First-principles data

## bare C54-TiSi2(001), surface Si atom (bonded to Si and 4 Ti, and to Hf of the adsorbate; level with the adsorbate-free surface's top heavy atom; one of 2 alike) beside intact adsorbed Hf(NEtMe)4, coverage 0.64 per nm²
r2SCAN+rVV10 results
remark: the thin slab distorts; the surface is metastable, as it has a lower form
silicon–silicon bond length: 2.50 Å
Si-Ti bond length (min): 2.55 Å
distance from Si to its farthest bonded Ti neighbor: 2.83 Å
Si–Hf(ads) bond length: 2.88 Å

## bare Si0.5Ge0.5(100), with buckled dimers (p(2×2)), surface Si atom (bonded to 2 Si and Ge, and to C of the adsorbate; 0.7 Å below the adsorbate-free surface's top heavy atom) beside reacted Mo(CO)6 (split into C5MoO5 (on Ge and Si) and CO (on Si)), coverage 0.82 per nm²
r2SCAN+rVV10 results
remark: one random arrangement of the alloy; other products may be lower
silicon–silicon bond length: 2.38 Å
bond distance R(Si–Ge): 2.54 Å
Si–C(ads) bond length: 1.84 Å